Simulation summary

Formula & Case & Functional & Remark & C 1s binding energy (referenced to the vacuum level of the adsorbate-free surface, calibrated to one measured line) [eV] \\
\hline
α-cristobalite SiO$_2$(101) surface with 2.4 OSi(CH3)3 and 2.4 OH groups per nm² & C atom (in a molecule with no bond to the surface; bonded to 3 C) of intact adsorbed benzaldehyde, coverage 0.61 × 10¹⁴ cm⁻² & r²SCAN ΔSCF on r²SCAN+rVV10 geometries & its lab check passed, but had no case like this; one of several forms of this termination; at best metastable, as a reacted form is lower & 290.22 \\